Computed values

[LAK] monoclinic Ge₃MoSiW (space group #8): density of states within about 0.2 eV of the Fermi energy = 0.096 states/eV per atom
[rMS-RPBEl] MoRuP (space group P-62m) (remark: doubtful: the average over energy may be far from the value at the Fermi level itself, and can even change the other way): density of states within about 0.2 eV of the Fermi energy = 0.929 states/eV per atom
[DFT-LDA] monoclinic C₂MoNbW₂ (space group #6): density of states within about 0.2 eV of the Fermi energy = 0.416 states/eV per atom
[DFT (r2SCAN)] Ni3C (space group R-3c), -1% biaxial strain in the (10-10) plane: density of states within about 0.2 eV of the Fermi energy = 0.614 states/eV per atom, strain energy = 1.464 meV/atom, half-trace of the in-plane stress tensor (compression negative) = -2.518 GPa
[r2SCAN+SOC] tetragonal Al₂RhTi (space group #139), 4.5 GPa: density of states within about 0.2 eV of the Fermi energy = 0.718 states/eV per atom, largest atomic spin magnetic moment = 0.978 Bohr magnetons, maximum on-site orbital magnetic moment (absolute value) = 0.003 Bohr magnetons
[DFT-LDA] trigonal AuB (space group #164), fixed PtB cell: density of states within about 0.2 eV of the Fermi energy = 0.443 states/eV per atom, average v_F = 6.485 10⁵ m/s
[hybrid DFT (HSE06)] YCuAu2 (space group P4/mmm): density of states within about 0.2 eV of the Fermi energy = 0.469 states/eV per atom, average v_F = 7.289 10⁵ m/s
[BEEF-vdW] tetragonal Cu₂Ta (space group #139): density of states within about 0.2 eV of the Fermi energy = 0.807 states/eV per atom, average v_F = 5.312 10⁵ m/s, direction-averaged ω_p = 6.889 eV, free-carrier plasma energy in the ab plane = 7.361 eV, ħω_p,c = 5.830 eV, (ρλ)_avg over directions = 5.979 10⁻¹⁶ Ω m²